Calculated properties

| formula | space group | method | remark | formation energy from the elements [eV per atom] | expt. |
|---|---|---|---|---|---|
| Al5P4Sb | Imm2 | GGA-PBEsol | - | -0.5 | - |
| Sr$_{2}$Ca$_{4}$TeSe$_{2}$S$_{3}$ | C2 | rev-vdW-DF2 | doubtful: it includes the strain energy of another functional's geometry | -2.1 | - |
| PbMg$_{4}$Te$_{3}$Se$_{2}$ | C2/m | PET-MAD-S 1.6 (machine-learned potential) | - | -1.0 | - |
| Ti$_{3}$AuRh$_{2}$ intermetallic | P4/mmm | GGA-PBEsol | - | -0.6 | - |
| zinc scandium indium nitride (ZnSc$_{2}$InN) | P4/mmm | N12 | - | -0.7 | - |
| D022 TiAl$_{3}$ | I4/mmm | HSE | - | -0.4 | formation enthalpy -34 kcal/mol |
| Zn$_{2}$SiO$_{4}$ | Cmc2$_{1}$ | GGA-PBEsol | - | -1.9 | Zn2SiO4 (trigonal, R-3): formation enthalpy -1642 kJ/mol |
| Ag$_{5}$H$_{4}$F | C2/m | HSE | doubtful: it includes the strain energy of another functional's geometry | 0.0 | - |
| CuAg | Pmmn | DFT-LDA | - | 0.1 | - |
| ordered LaTlS$_{0.5}$Se$_{1.5}$ | P3m1 | vdW-DF | doubtful: it includes the strain energy of another functional's geometry | -1.6 | - |
| Zr$_{3}$Ru intermetallic | Immm | SCAN+rVV10 | - | -0.4 | - |
| sodium cadmium gallium oxide (NaCd$_{2}$GaO$_{4}$) | I$\bar{4}$2m | GGA-PBEsol | - | -1.4 | - |